Calculated properties

r2SCAN+U predicts that NiAgCaF₆ (C2/c) has a magnetisation of 0.095 T. r²SCAN gives Ru₃MoNb₄ (Pmmm) a magnetisation of 0.021 T and a spin polarisation at Fermi level of 10 %.